Simulation summary

We ran r2SCAN+rVV10 on Nd(0001) on a SrMg2Bi2(0001) substrate (remark: this method failed a lab check: work of separation) and found that its ideal work of separation (W_sep) is 1.41 J m⁻². When Fm-3m PbTe(111) on P212121 BaSiO3(001) is calculated with r2SCAN+rVV10, the ideal work of separation (W_sep) is 0.424 J m⁻², the shortest nearest-neighbor distance across the interface is 2.31 angstrom and the dipole-induced potential shift at the interface is 0.899 eV. When Sr3P2O8(0001) on a rhombohedral Al2O3(0001) substrate is calculated with r2SCAN+rVV10, the ideal work of separation (W_sep) is 1.88 J m⁻², the shortest nearest-neighbor distance across the interface is 1.83 angstrom and the dipole-induced potential shift at the interface is -1.82 eV. We ran r2SCAN+rVV10 on Au(100) on a FePt(100) substrate, coincidence cell 2 and found that its ideal work of separation (W_sep) is 2.95 J m⁻², its shortest nearest-neighbor distance across the interface is 2.58 angstrom and its Φ(film) − Φ(substrate) is 1.21 eV. We ran r2SCAN+rVV10 on SrRuO3(100) on a Pt3Si(10-1) substrate and found that its ideal work of separation (W_sep) is 2.33 J m⁻², its shortest nearest-neighbor distance across the interface is 1.67 angstrom and its Φ(film) − Φ(substrate) is -1.78 eV. We ran r2SCAN+rVV10 on MnAs(10-10) on a Bi2Al4O9(010) substrate (remark: this method failed a lab check: work of separation) and found that its ideal work of separation (W_sep) is 0.240 J m⁻². When ZnF2(110) on a BeO2H2(001) substrate is calculated with r2SCAN+rVV10, the ideal work of separation (W_sep) is 1.43 J m⁻², the shortest nearest-neighbor distance across the interface is 1.55 angstrom and the dipole-induced potential shift at the interface is 1.00 eV. We ran r2SCAN+rVV10 on TiB2(0001) on an AlAs(111)A substrate (remark: this method failed a lab check: work of separation) and found that its ideal work of separation (W_sep) is 3.10 J m⁻². When GaPO4(0001) on a rhombohedral Al2O3(0001) substrate is calculated with r2SCAN+rVV10, the ideal work of separation (W_sep) is 2.81 J m⁻², the shortest nearest-neighbor distance across the interface is 1.75 angstrom and the dipole-induced potential shift at the interface is 1.91 eV. We ran r2SCAN+rVV10 on Zr3GeO8(001) on an InNbO4(010) substrate and found that its ideal work of separation (W_sep) is 2.30 J m⁻², its shortest nearest-neighbor distance across the interface is 2.18 angstrom and its dipole-induced potential shift at the interface is 0.845 eV. When Ru(0001) bonded to TiC(001) (rock salt structure) is calculated with r2SCAN+rVV10, the separation work is 3.82 J m⁻², the work of adhesion (limited to the metal's work of cohesion) is 3.82 J m⁻², the contact angle θ is 79.7 ° and the interfacial spacing d is 1.53 angstrom. We ran r2SCAN+rVV10 on Fm-3m Ca(100) on I4/mmm Y2BiO2(001), fit 2 and found that its ideal work of separation (W_sep) is 2.54 J m⁻², its shortest nearest-neighbor distance across the interface is 3.21 angstrom and its Φ(film) − Φ(substrate) is -2.42 eV. When P63/mmc Ti(0001) on P21 Te2O5(001) is calculated with r2SCAN+rVV10 (remark: this method failed a lab check: work of separation), the ideal work of separation (W_sep) is 8.24 J m⁻². When hexagonal C(0001) on a Co2MnSn(111) substrate is calculated with r2SCAN+rVV10, the ideal work of separation (W_sep) is 1.13 J m⁻², the shortest nearest-neighbor distance across the interface is 2.21 angstrom and the Φ(film) − Φ(substrate) is 0.0169 eV. When GaSb(110) on a HfSiO4(100) substrate is calculated with r2SCAN+rVV10, the ideal work of separation (W_sep) is 0.686 J m⁻², the shortest nearest-neighbor distance across the interface is 2.06 angstrom and the dipole-induced potential shift at the interface is 0.00812 eV. We ran r2SCAN+rVV10 on Zn3Mo2O9(10-2) on a TiO2(110) [P4_2/mnm] substrate, coincidence cell 2 and found that its ideal work of separation (W_sep) is 0.811 J m⁻², its shortest nearest-neighbor distance across the interface is 1.83 angstrom and its dipole-induced potential shift at the interface is 0.298 eV. When TiSe2(0001) on a Cu2SiS3(010) substrate is calculated with r2SCAN+rVV10 (remark: this method failed a lab check: work of separation), the ideal work of separation (W_sep) is 0.233 J m⁻². When SrTiO3(110) on a KLaO2(10-14) substrate is calculated with r2SCAN+rVV10, the ideal work of separation (W_sep) is 0.535 J m⁻², the shortest nearest-neighbor distance across the interface is 2.37 angstrom and the dipole-induced potential shift at the interface is 0.957 eV. When P-3m1 Ag2F(01-11) on Fm-3m Au(100) is calculated with r2SCAN+rVV10, the ideal work of separation (W_sep) is 1.80 J m⁻², the shortest nearest-neighbor distance across the interface is 2.59 angstrom and the Φ(film) − Φ(substrate) is -0.447 eV. When ZrSe3(101) on a cubic CdS(100) substrate is calculated with r2SCAN+rVV10, the ideal work of separation (W_sep) is 0.304 J m⁻², the shortest nearest-neighbor distance across the interface is 2.78 angstrom and the dipole-induced potential shift at the interface is -0.282 eV. We ran r2SCAN+rVV10 on ScPt(110) on a RbCaF3(100) substrate (remark: this method failed a lab check: work of separation) and found that its ideal work of separation (W_sep) is 1.18 J m⁻². When CuAl2(110) on a cubic ZrO2(111) substrate is calculated with r2SCAN+rVV10 (remark: this method failed a lab check: work of separation), the ideal work of separation (W_sep) is 0.911 J m⁻². We ran r2SCAN+rVV10 on AlGaN2(100) [wurtzite (11-20)] on a WO3(001) substrate and found that its ideal work of separation (W_sep) is 0.905 J m⁻², its shortest nearest-neighbor distance across the interface is 1.84 angstrom and its dipole-induced potential shift at the interface is -0.272 eV. We ran r2SCAN+rVV10 on F-43m ZnSe(110) on R-3m NaInS2(10-14) and found that its ideal work of separation (W_sep) is 0.455 J m⁻², its shortest nearest-neighbor distance across the interface is 2.43 angstrom and its dipole-induced potential shift at the interface is 1.24 eV.